Simulation summary

crystal & space group & method & remark & electron effective mass [m_0] \\
\hline
Ca3MgPNI2 & Pm & r²SCAN+rVV10 & - & 0.49 \\
Bi2SO6 & C2/c & DFT-LDA & doubtful & 0.56 \\
MgZn2AsClI2 & Pm & DFT (PBEsol) & - & 0.20 \\
BaPbZnO2Br2 & Cm & r²SCAN+rVV10 & - & 0.88 \\
Ba2CdWO6 & I4/m & MS-PBEl & doubtful & 1.98 \\
SrTiIrIn & F-43m & DFT (PBEsol) & doubtful & 1.15 \\
LuSc3S3O4 & Amm2 & optB86b-vdW & doubtful & 0.48 \\
BaSn2O3 & Imma & HLE16 & - & 0.47 \\
ScTaO4 & Cmc21 & r2SCAN meta-GGA & doubtful & 2.12 \\
Ba2ScAgO4 & P4/mmm & r2SCAN meta-GGA & - & 1.54 \\
HgZn3Te2S2 & Cm & rMS-RPBEl & - & 0.09 \\
Ag2MnSnS4 & I-42m & r2SCAN meta-GGA & - & 0.17 \\